Q: What does PET-OMAD-S (machine-learned potential) give for LaTaNbAu2 (space group I-4m2) (remark: doubtful: the cell is unstable against strain in DFT)?
A: The C11 is 75.49 GPa, the C12 is 166.7 GPa, the C13 is 87.03 GPa, the C33 is 167.7 GPa and the C44 is 47.79 GPa.

Q: What does N12 give for Ti6Ga2O (space group P-3m1) (remark: doubtful: the cell is unstable against strain in DFT)?
A: The C11 is 35.33 GPa, the C12 is 305.1 GPa, the C13 is 77.79 GPa, the C33 is 273.3 GPa and the C44 is 38.17 GPa.

Q: What does PET-MAD-S 1.6 (machine-learned potential) give for Pd3PtGeSi3 (space group P4mm)?
A: The C11 is 142.5 GPa, the C12 is 135.8 GPa, the C13 is 133.6 GPa, the C33 is 174.6 GPa and the C44 is -0.78 GPa.

Q: What does SevenNet-0 (machine-learned potential) give for TiNiCuSi2 (space group I-4m2)?
A: The C11 is 136.1 GPa, the C12 is 184.6 GPa, the C13 is 140.8 GPa, the C33 is 240.2 GPa and the C44 is 36.17 GPa.

Q: What does PBEsol give for Ti3N2 (space group R3m) (remark: doubtful: the cell is unstable against strain in DFT)?
A: The C11 is 381.1 GPa, the C12 is 117.4 GPa, the C13 is 117.8 GPa, the C33 is 405.9 GPa and the C44 is -124.0 GPa.

Q: What does PBEsol give for Ca3Ta2O8 (space group R-3m) (remark: doubtful: the cell is unstable against strain in DFT)?
A: The C11 is 111.3 GPa, the C12 is 64.23 GPa, the C13 is 83.79 GPa, the C33 is 257.3 GPa and the C44 is -96.58 GPa.

Q: What does SevenNet-l3i5+D3(BJ) (machine-learned potential) give for AuNbF6 (space group Fm-3m) (remark: doubtful: the cell is unstable against strain in DFT)?
A: The C11 is 39.75 GPa, the C12 is 29.32 GPa and the C44 is 0.20 GPa.

Task: estimate the MACE-MPA-0 (machine-learned potential) result for VNb (space group Fd-3m).
Answer: C11 238.4 GPa, C12 103.2 GPa and C44 -15.77 GPa

Q: What does PET-MAD-S 1.6 (machine-learned potential) give for RbNaCa2P2 (space group P4mm)?
A: The C11 is 56.25 GPa, the C12 is 3.99 GPa, the C13 is 17.85 GPa, the C33 is 46.73 GPa and the C44 is -96.46 GPa.

Task: estimate the PBEsol result for NbAu2 (space group I4/mmm) (remark: doubtful: the cell is unstable against strain in DFT).
Answer: C11 187.8 GPa, C12 228.9 GPa, C13 171.9 GPa, C33 283.2 GPa and C44 98.42 GPa

Q: What does vdW-DF-cx give for LaBr2I (space group R-3m) (remark: doubtful: the cell is unstable against strain in DFT)?
A: The C11 is 49.78 GPa, the C12 is 56.56 GPa, the C13 is 9.91 GPa, the C33 is 19.35 GPa and the C44 is 9.98 GPa.

Task: estimate the PBEsol result for Ti3CuRh2 (space group P4/mmm) (remark: doubtful: the cell is unstable against strain in DFT).
Answer: C11 173.9 GPa, C12 198.6 GPa, C13 179.9 GPa, C33 197.2 GPa and C44 65.41 GPa

Q: What does PET-OMAD-S (machine-learned potential) give for ReAlPb (space group P4/nmm)?
A: The C11 is 120.5 GPa, the C12 is 125.1 GPa, the C13 is 52.51 GPa, the C33 is 77.46 GPa and the C44 is 12.13 GPa.

Q: What does vdW-DF2 give for NaHSe (space group I4mm)?
A: The C11 is 47.33 GPa, the C12 is 17.48 GPa, the C13 is 2.84 GPa, the C33 is 15.24 GPa and the C44 is -38.29 GPa.

Task: estimate the PBEsol result for TaWPd2 (space group P4mm) (remark: doubtful: the cell is unstable against strain in DFT).
Answer: C11 252.9 GPa, C12 306.7 GPa, C13 185.8 GPa, C33 362.5 GPa and C44 72.58 GPa

Q: What does MACE-MPA-0 (machine-learned potential) give for BaSrIn4O8 (space group P-31m)?
A: The C11 is -72.26 GPa, the C12 is 256.2 GPa, the C13 is 45.48 GPa, the C33 is 109.8 GPa and the C44 is 17.32 GPa.